DFT results

When the (001) facet of Mg5RhPd5Pb in P4/nmm is calculated with RPBE, the ΔE_H (RPBE) is -0.08 eV.